{"compound": "bare CoSi2(111), ending in a Si-Co-Si trilayer", "system": "surface Si atom (bonded to 3 Co, and to N of the adsorbate; 0.2 Å above the adsorbate-free surface's top heavy atom) beside intact adsorbed SiMe3(NMe2), coverage 0.91 per nm²", "method": "PBEsol ΔSCF on r²SCAN+rVV10 geometries", "remark": "its lab check passed, but had no case like this", "Si 2p3/2 XPS peak position on a Fermi-referenced binding-energy scale calibrated with one measured line [eV]": 99.51, "Si 2p3/2 BE shift from the substrate signal [eV]": -0.07}
{"compound": "bare Ru(0001)", "system": "Si atom (in C4H12N2Si; bonded to 2 N, and to 2 Ru of the surface) of reacted SiH2(NMe2)2 (split into C4H13N2Si (on Ru) and H (on Ru)), coverage 0.99 per nm²", "method": "RPBE ΔSCF on r²SCAN+rVV10 geometries", "remark": "its lab check passed, but had no case like this; other products may be lower", "Si 2p3/2 XPS peak position on a Fermi-referenced binding-energy scale calibrated with one measured line [eV]": 100.11}
{"compound": "Si(111), with one H on each top Si atom", "system": "surface Si atom (bonded to 3 Si, and to O of the adsorbate; 0.7 Å below the adsorbate-free surface's top heavy atom; one of 2 alike) beside reacted RuO4 (split into Ru (on Si), 2 × OH (with H from the slab, on Si) and 2 × O (on Si)), coverage 0.87 per nm²", "method": "HSE06 ΔSCF on r²SCAN+rVV10 geometries", "remark": "its lab check passed, but had no case like this; other products may be lower", "BE(Si 2p3/2) relative to E_vac of the surface prior to adsorption (single-line experimental calibration) [eV]": 104.89, "Si 2p3/2 BE shift from the substrate signal [eV]": 0.83}
{"compound": "α-cristobalite SiO2(101) surface with 2.4 OSi(CH3)3 and 2.4 OH groups per nm²", "system": "surface Si atom (bonded to O and 2 C, and to Cl of the adsorbate; 1.3 Å below the adsorbate-free surface's top heavy atom) beside reacted Cl2 (split into CH3Cl (with CH3 from the slab, with no bond to the surface) and Cl (on Si)), adsorbate coverage of 0.61 per nm²", "method": "HSE06 ΔSCF on r²SCAN+rVV10 geometries", "remark": "its lab check passed, but had no case like this; one of several forms of this termination; other products may be lower", "BE(Si 2p3/2) relative to E_vac of the surface prior to adsorption (single-line experimental calibration) [eV]": 106.62, "Si 2p3/2 BE shift from the substrate signal [eV]": -1.25}
{"compound": "pristine (0001) facet of β-phase Si3N4", "system": "surface Si atom (bonded to 3 N, and to Cl of the adsorbate; 0.3 Å below the adsorbate-free surface's top heavy atom) beside reacted SiH2Cl2 (split into ClH2Si (on N and Si) and Cl (on Si)), adsorbate coverage of 0.67 per nm²", "method": "r²SCAN ΔSCF on r²SCAN+rVV10 geometries", "remark": "its lab check passed, but had no case like this; the surface is metastable, as it has a lower form; other products may be lower", "BE(Si 2p3/2) relative to E_vac of the surface prior to adsorption (single-line experimental calibration) [eV]": 107.32, "Si 2p3/2 BE shift from the substrate signal [eV]": 0.51, "initial-state part of BE(Si 2p3/2) − BE(substrate Si 2p3/2) [eV]": 0.55, "core-hole screening contribution to the Si 2p3/2 BE shift relative to the substrate signal [eV]": -0.04}
{"compound": "a-Al2O3 functionalized with OH at 7.2 groups/nm²", "system": "Si atom (bonded to O and 3 C) of intact adsorbed SiMe3(OEt), adsorbate coverage of 0.90 per nm²", "method": "HSE06 ΔSCF on r²SCAN+rVV10 geometries", "remark": "its lab check passed, but had no case like this; one small patch, and a learned potential made the glass; the surface is metastable, as it has a lower form", "BE(Si 2p3/2) relative to E_vac of the surface prior to adsorption (single-line experimental calibration) [eV]": 106.81}
{"compound": "clean NiSi(010) (Pnma setting, b the shortest axis)", "system": "surface Si atom (bonded to 4 Ni and Si, and to C of the adsorbate; 0.1 Å above the adsorbate-free surface's top heavy atom) beside intact adsorbed CF, adsorbate coverage of 0.89 per nm²", "method": "r²SCAN ΔSCF on r²SCAN+rVV10 geometries", "remark": "its lab check passed, but had no case like this; the thin slab distorts; the surface is metastable, as it has a lower form; a bond of the surface opens", "Si 2p3/2 XPS peak position on a Fermi-referenced binding-energy scale calibrated with one measured line [eV]": 99.23, "Si 2p3/2 BE shift from the substrate signal [eV]": -0.34, "initial-state part of BE(Si 2p3/2) − BE(substrate Si 2p3/2) [eV]": -0.39, "core-hole screening contribution to the Si 2p3/2 BE shift relative to the substrate signal [eV]": 0.05}
{"compound": "bare Ir(111)", "system": "Si atom (in SiH; bonded to H, and to 3 Ir of the surface) of reacted SiH3 (split into SiH (on Ir) and 2 × H (on Ir)), coverage 0.98 per nm²", "method": "PBEsol ΔSCF on r²SCAN+rVV10 geometries", "remark": "its lab check passed, but had no case like this; other products may be lower", "Si 2p3/2 XPS peak position on a Fermi-referenced binding-energy scale calibrated with one measured line [eV]": 99.87}